First-principles data

RPBE//rev-vdW-DF2 run on reaction MoO2(acac)2(g) + 2 N2H4(g) → Mo(s) + 4 HCN(g) + 6 CO(g) + 9 H2(g), acac: acetylacetonate (remark: this method missed its lab check, putting depositions too far uphill) finished: reaction energy from total electronic energies = 12.82 eV, ΔG_rxn (200 °C, each gas at 1 bar) = -0.57 eV, ΔG_rxn (300 °C, each gas at 1 bar) = -2.83 eV, ΔG_rxn (400 °C, each gas at 1 bar) = -5.10 eV
optB88-vdW//rev-vdW-DF2 run on reaction RuOF4(g) + 3 CO(g) → Ru(s) + 2 CF2O(g) + CO2(g) (remark: this method missed its lab check, putting depositions too far uphill) finished: reaction energy from total electronic energies = -5.03 eV, ΔG_rxn (200 °C, each gas at 1 bar) = -3.95 eV, ΔG_rxn (300 °C, each gas at 1 bar) = -3.76 eV, ΔG_rxn (400 °C, each gas at 1 bar) = -3.57 eV
r2SCAN+rVV10//rev-vdW-DF2 run on reaction Rh(C2H4)2Cp(g) + 5 (CH3)2NNH2(g) → Rh(s) + 5 CH3NCH2(g) + 2 C2H4(g) + 5 HCN(g) + 15/2 H2(g) (remark: this method missed its lab check, putting depositions too far uphill) finished: reaction energy from total electronic energies = 10.34 eV, ΔG_rxn (200 °C, each gas at 1 bar) = -1.52 eV, ΔG_rxn (300 °C, each gas at 1 bar) = -3.50 eV, ΔG_rxn (400 °C, each gas at 1 bar) = -5.50 eV